Simulation summary

1. Ca2VO4 [Cmce]: r²SCAN+U formation energy -3.04 eV per atom
2. TiScN$_2$ [I4$_1$/amd]: DFT (PBE) calculated band gap 0.00 eV